Formula, Space group, Case, Theory, Remark, Result
hafnon (HfSiO4), -, "Ti–F complex (Ti_Hf–F_O), charge +1, atom: F with 1 Si at 1.66 Å and 1 Hf at 2.22 Å, part of the defect", r2SCAN, -, Bader charge of F (ground state) -0.86 e
gaseous PbBr, -, name: lead monobromide, G0W0@ωB97X-D3(BJ)//ωB97X-D3(BJ), not checked against measurements, "binding energy of occupied level 1 (counted from the highest, with levels of like energy grouped) 6.9 eV; binding energy of occupied level 2 (counted from the highest, with levels of like energy grouped) 10.3 eV; binding energy of occupied level 3 (counted from the highest, with levels of like energy grouped) 10.4 eV; binding energy of occupied level 4 (counted from the highest, with levels of like energy grouped) 10.6 eV; binding energy of occupied level 5 (counted from the highest, with levels of like energy grouped) 15.5 eV; binding energy of occupied level 6 (counted from the highest, with levels of like energy grouped) 16.3 eV"
Al(CH3)2F(ads) → Al(CH3)2(ads) + F(ads) on the Rh(100) surface, -, -, harmonic transition-state theory on RPBE//rev-vdW-DF2, "only an estimate, as no saddle converged; a reactant or product has no intact minimum", "log10 of the backward rate constant in s⁻¹ (300 °C, per site at unit coverages) 11.4"
single W adatom on clean TiC(100), -, -, transition-state theory on r2SCAN+rVV10, this method missed its lab check on barriers, rate per path of hopping in the easiest direction (25 °C) 2.4e-09 s⁻¹; rate per path of hopping in the easiest direction (100 °C) 5e-05 s⁻¹; rate per path of hopping in the easiest direction (250 °C) 4.2 s⁻¹; rate per path of hopping in the easiest direction (400 °C) 2200 s⁻¹
aqueous half-reaction [TeOF4(OH)]⁻ + 2 H⁺ + 2 e⁻ ⇌ [TeF4(OH)]⁻ + H2O, -, -, DLPNO-CCSD(T)/CBS//B3LYP-D4 plus ωB97M-V/SMD solvation with no outer waters, the same calculation in ωB97M-V/SMD missed its lab check; the method's mean absolute error on like measurements is 0.29 V, standard reduction potential vs SHE 1.17 V
bimolecular gas-phase exchange TaBr5 + GeH4 → TaHBr4 + GeH3Br, -, -, CCSD(T)//ωB97X-D3(BJ), not checked against measurements, reaction enthalpy at 298 K 43.8 kJ/mol
cubic Sc2O3, -, interstitial Mo atom, r2SCAN, -, Bader charge of the Mo atom (defect charge +6) 2.76 e; Bader charge of the Mo atom (defect charge +5) 2.46 e; Bader charge of the Mo atom (defect charge +4) 2.16 e; Bader charge of the Mo atom (defect charge +3) 1.82 e; Bader charge of the Mo atom (defect charge +1) 1.06 e; Bader charge of the Mo atom (defect charge 0) 0.69 e
activated complex in the gas-phase protolytic reaction between SiBr4 and H2O2 that yields SiBr3OOH and HBr, -, singlet pathway, ωB97X-D3(BJ), -, H-Br distance (forming bond) 1.77 Å; H-Br Mayer bond order (forming bond) 0.44
orthorhombic NiSi (nickel silicide), "Pnma, orthorhombic", "pair of substitutional Ge on the Si site and off-centre substitutional O on the Ni site, MnP-type lattice, 96-site simulation cell, pair at r = 2.86 Å, nominal site separation 2.39 Å, coordination shells share no host atoms, 3 Si around O", RPBE on rescaled r2SCAN geometries, not checked against measurements; may include binding to the vacancy beside O, binding energy (positive if they attract) 0.181 eV
(101) surface of α-cristobalite SiO2 with 4.9 Q³ silanols/nm², -, "band of the bend of OH bonded to Hf and Si (the lower in wavenumber of 2 such; one mode per cell) at the reacting site before the step Hf-O-H* + SiH(NMe2)3 → Hf-O-SiH(NMe2)2* + HNMe2 (earlier: HfCl4 binds at O-H and loses Cl as HCl, then H2O replaces the grafted group's Cl with OH, releasing HCl (three times)), 1.6 nm² per periodic cell", PBEsol, "not checked against measurements; less sure, as it couples to atoms that were held", "infrared intensity (per cell, field normal to the surface) 24 km/mol"
a bilayer of HfSSe (S-Hf-Se from the bottom) on HfS2 in AbC BcA stacking, -, "sites lettered from the bottom, anions in capitals, strained to a common lattice", r2SCAN+rVV10, not checked against measurements, valence band maximum relative to the vacuum above (at Γ) -6.068 eV; share of the valence band maximum on layer 1 from the bottom 0.00 %; share of the valence band maximum on layer 2 from the bottom 100 %; conduction band minimum relative to the vacuum above (at M) -5.208 eV; share of the conduction band minimum on layer 1 from the bottom 63 %; share of the conduction band minimum on layer 2 from the bottom 37 %
HfZrO4 (hafnium zirconium oxide), "Pc, monoclinic", "W–Sr complex (W_Hf–Sr_Hf), polar orthorhombic phase, Hf and Zr in alternate (001) planes, charge -2, spin 1, about C1 symmetry, nucleus: W with 7 O at 2.00 to 2.20 Å, part of the defect and with the most spin", HSE06, "transition-metal guests' couplings missed their lab check; the orbital term is left out, and may be large; the isotropic part lacks core polarization; in a test radical the isotropic part was over 25% off the all-electron value", axial ¹⁸³W hyperfine coupling b (A∥ = a + 2b) 8.19 MHz